Calculated properties

PBEsol+DMFT gives Li3NaO8Ru4 (space group #12) a calculated bandgap energy of 0.00 eV.

r2SCAN+D3(BJ) predicts that a Rh-on-Al substitution in magnesium aluminate (space group #63) (1/12 substitution) (remark: doubtful: it includes the strain energy of another functional's geometry) has a ΔE_sub of 6.50 eV.

HISS predicts that a (100)-oriented surface of Ag2AuSn (space group #119) (8.6-Å-thick slab) has a near-Fermi-level density of states (DOS, window half-width ≈ 0.2 eV) of 0.307 states/eV per atom.

MGGAC gives a (010)-oriented surface of Mo2Si8VW (space group #35) (11.7-Å-thick slab) a calculated bandgap energy of 0.00 eV.

rSCAN gives the (100) surface of BaAg2GeS4 (space group I222) (10.0 Å film) (remark: doubtful: a label or description may not fit the structure that was computed) an electron affinity (EA) of 3.96 eV.

rVV10 predicts that a free-standing 2D crystal of SiSnTe3 (space group #162) (layer number N = 1) has a calculated bandgap energy of 0.00 eV.

DFT-r2SCAN gives a Br-on-P substitution in GeLa4PTe2 (space group #10) (1/4 substitution) a unit cell dimension a of 7.699 Å, a unit-cell parameter b of 4.462 Å, a lattice constant c of 7.891 Å, an average distance from the dopant site to its 6 nearest neighbors of 3.222 Å and a change in average atomic volume of 0.338 %.

DFT-HSE06 predicts that Ga substituting for B (site 3 of 3) in GdB4 (space group P4/mbm) (1 in 32) (remark: doubtful: it includes the strain energy of another functional's geometry) has a ΔE_sub of 3.16 eV.

MACE-MPA-0 (machine-learned potential) gives GaLa2Pd5Pt (space group #8) a volume per atom of 19.5 Å³ per atom.

r2SCAN+rVV10 gives a neutral Se vacancy in a sheet of palladium selenite (40-atom host supercell) a calculated largest energy gap near the Fermi level of 0.305 eV and a calculated E_gap (HOMO-LUMO) of 0.305 eV.

DFT-HSE06 gives Cu9NiPt2 (space group #164) (remark: doubtful: it includes the strain energy of another functional's geometry) a formation energy per atom of -0.09 eV atom⁻¹.

DFT-r2SCAN predicts that a (010)-oriented surface of Au2Pd5Zn2 (space group #12) (7.9-Å-thick slab) has an average nearest-neighbour interatomic distance of 2.624 Å, a slab thickness between the outermost nuclei of 6.042 Å and a smallest interatomic separation of 2.573 Å.